{"formula": "orthorhombic AlCsGeTe3", "sg": "Cmcm", "xc": "r2SCAN+rVV10", "energy of formation [eV/atom]": -0.6}
{"formula": "orthorhombic CsRbS", "sg": "Pnma", "xc": "r2SCAN+rVV10", "energy of formation [eV/atom]": -1.3}
{"formula": "hexagonal LiSbSr", "sg": "P-6m2", "xc": "r2SCAN+rVV10", "energy of formation [eV/atom]": -1.0}
{"formula": "rhombohedral B2CTi2", "sg": "R-3m", "xc": "LDA", "energy of formation [eV/atom]": -1.1}
{"formula": "orthorhombic BBa2Ir", "sg": "Cmce", "xc": "r2SCAN", "energy of formation [eV/atom]": -0.4}
{"formula": "Ba2CaTi3O9", "sg": "Cmm2", "xc": "r2SCAN", "energy of formation [eV/atom]": -3.4}
{"formula": "triclinic B2BiHO5", "sg": "P1", "xc": "r2SCAN", "energy of formation [eV/atom]": -2.0}
{"formula": "CsV3O6(TeO3)2", "sg": "P63", "xc": "r2SCAN", "energy of formation [eV/atom]": -2.0}
{"formula": "beta-PbO2", "sg": "P42/mnm", "xc": "rev-vdW-DF2", "energy of formation [eV/atom]": -0.9, "experiment": "formation enthalpy = -277.4 kJ/mol (tetragonal, 298 K)"}
{"formula": "tetragonal PdPrSb2", "sg": "P4/nmm", "xc": "r2SCAN+rVV10", "energy of formation [eV/atom]": -0.9}
{"formula": "rhombohedral C2CsInO6", "sg": "R-3c", "xc": "r2SCAN", "energy of formation [eV/atom]": -1.7}
{"formula": "cubic Ba2H6NaTc", "sg": "Fm-3m", "xc": "PBEsol", "energy of formation [eV/atom]": -0.5}
{"formula": "ZrF3", "sg": "P4/ncc", "xc": "r2SCAN", "energy of formation [eV/atom]": -3.7, "experiment": "ZrF3 (phase not stated): formation enthalpy = -1441.6 kJ/mol"}
{"formula": "orthorhombic BiCsPb", "sg": "Imm2", "xc": "r2SCAN+rVV10", "energy of formation [eV/atom]": -0.4}
{"formula": "rhombohedral InNaTe2", "sg": "R-3m", "xc": "r2SCAN+rVV10", "energy of formation [eV/atom]": -0.7}
{"formula": "orthorhombic CuNb11Sn3Ti", "sg": "Pmm2", "xc": "r2SCAN", "energy of formation [eV/atom]": -0.1}
{"formula": "tetragonal InSbTe2", "sg": "P4/mmm", "xc": "r2SCAN", "energy of formation [eV/atom]": -0.2}
{"formula": "orthorhombic ClRhS", "sg": "Pmmn", "xc": "r2SCAN+rVV10", "energy of formation [eV/atom]": -0.8}
{"formula": "monoclinic MgSe4SiTl2", "sg": "Cm", "xc": "r2SCAN+rVV10", "energy of formation [eV/atom]": -0.8}
{"formula": "hexagonal Al3IrPt2Th3", "sg": "P-62m", "xc": "PBEsol", "energy of formation [eV/atom]": -1.0}
{"formula": "tetragonal BaLa2S4", "sg": "I-42d", "xc": "r2SCAN+rVV10", "energy of formation [eV/atom]": -2.5}
{"formula": "trigonal Cu2Mg3Sn3", "sg": "P3m1", "xc": "r2SCAN", "energy of formation [eV/atom]": -0.1}
{"formula": "delta-yttrium dihydride", "sg": "Fm-3m", "xc": "r2SCAN+rVV10", "energy of formation [eV/atom]": -0.8, "experiment": "formation enthalpy = -0.781 eV/atom (from hydrogen-saturated metal and H2 gas, van't Hoff plot)"}
{"formula": "monoclinic Sr(SCN)2 (strontium thiocyanate)", "sg": "C2/m", "xc": "r2SCAN", "energy of formation [eV/atom]": -0.5}
{"formula": "monoclinic BeLi2SiTe4", "sg": "Pc", "xc": "r2SCAN", "energy of formation [eV/atom]": -0.6}
{"formula": "rhombohedral CdGeP2S6", "sg": "R3", "xc": "r2SCAN+D4", "energy of formation [eV/atom]": -0.3}
{"formula": "monoclinic InSeCl (indium selenide chloride)", "sg": "P21/m", "xc": "r2SCAN+rVV10", "energy of formation [eV/atom]": -1.0}
{"formula": "Li2BeSe2", "sg": "Ibam", "xc": "r2SCAN+rVV10", "energy of formation [eV/atom]": -1.1}
{"formula": "tetragonal BClH4Li2", "sg": "I41/a", "xc": "rev-vdW-DF2", "energy of formation [eV/atom]": -0.7}
{"formula": "trigonal CI2Zr2", "sg": "P-3m1", "xc": "r2SCAN+rVV10", "energy of formation [eV/atom]": -1.1}
{"formula": "monoclinic H2NaO4V", "sg": "C2", "xc": "r2SCAN", "energy of formation [eV/atom]": -1.9}
{"formula": "orthorhombic AsGeP", "sg": "Cmc21", "xc": "r2SCAN+rVV10", "energy of formation [eV/atom]": 0.0}